DFT results

Calculations on InAs/Al0.625Ga0.375As0.4375Sb0.5625 on InP(110) with HSE06+SOC yield an electron barrier from the first layer into the second of 1.06 eV, a calculated first layer's gap of 0.375 eV and a calculated second layer's gap of 1.42 eV.
Calculations on monoclinic O10 Zr9 (C2) (compare: mixture) with DFT (PBEsol) yield a volume in PBEsol of 12.23 Å³ per atom and a formation energy in PBEsol of -2.873 eV per atom.
Calculations on a HfB₁₂(110) (Fm-3m)/GaP(110) (F-43m) junction with r2SCAN+rVV10 yield a shortest distance across of 1.88 Å and an interface dipole of -0.117 eV.
Calculations on a NaCl(100) (Fm-3m)/Zn₃P₂(100) (P4₂/nmc) junction, coincidence cell 2 with r2SCAN+rVV10 with HSE06 band edges yield a valence offset (film less substrate) of -3.74 eV and a conduction offset (film less substrate) of 1.77 eV.
With r2SCAN+rVV10 with HSE06 band edges, we obtain for CaF₂(111) (Fm-3m) with a Nb(100) (Im-3m) overlayer, coincidence cell 3 (remark: this method failed a lab check: a barrier's change between two metals on one substrate) an electron barrier of 2.03 eV and a hole barrier of 7.47 eV.
With r2SCAN+rVV10, we obtain for Ti₂GaN MAX phase a work of adhesion to Zn(0001) by r2SCAN+rVV10 of 2.05 J/m², an energy of the interface with Zn(0001) by r2SCAN+rVV10 of 1.04 J/m² and a wetting ratio with Zn(0001) by r2SCAN+rVV10 of 1.72.
With DFT (r2SCAN), we obtain for tetragonal Ga4 N1 Ti8 (P4/mmm) a density of 5.74 g/cm³, an energy above competing phases of 72 meV/atom, a cohesive energy of 4.82 eV/atom and a states at Fermi level of 0.55 per eV per atom.
Calculations on a MgTe(10-10) (P6₃mc)/Zn₃Mo₂O₉(101) (P2₁/m) junction, coincidence cell 2 with r2SCAN+rVV10 with HSE06 band edges yield a valence offset (film less substrate) of 1.74 eV and a conduction offset (film less substrate) of 0.448 eV.